Computed values

compound  space group  theory  result
Ba₇H₁₂I₂  P-6  r2SCAN meta-GGA  formation energy -0.87 eV/atom
InCu₂Tb  Fm-3m  r2SCAN meta-GGA  elastic constant (C11) 144 GPa; elastic constant (C12) 71.6 GPa; elastic constant (C44) 49.9 GPa